DFT results

According to r2SCAN on HSE06 geometries, the nitrogen-arsenic pair (Nᵢ–As_Si) in c-Si (charge +1, spin 1/2, about C1 symmetry, nucleus: Si with 4 Si at 2.37 to 2.46 Å, 3.3 Å from the atom with the most spin) (remark: this charge is never the stable one; the isotropic part lacks core polarization) has a Si-29 contact hyperfine constant of -103 MHz and a b(²⁹Si) (A∥ = a + 2b) of -4.43 MHz.